DFT results

Compound & Space group & Method & 2p orbital population per O atom (occupied states) & Oxygen 2p band centre (filled states only, valence band top at zero) [eV] \\
\hline
Ca2LaNbO6 & R3 & r²SCAN & 5.0 & -1.59 \\